r²SCANh predicts that SrTeO$_{3}$ (strontium tellurite) (space group #58) has a formation energy per atom of -2.07 eV per atom.
r2SCAN predicts that C40 tantalum digermanide(11$\bar{2}$1) has an E$_{surf}$ of 1.47 J/m^2.
r2SCAN predicts that In$_{2}$Pb$_{3}$S$_{6}$ (space group #12) has a bulk modulus B$_{0}$ of 51 GPa.
HSE06 gives RbSbTeSe (space group P1) a calculated energy gap of 1.37 eV.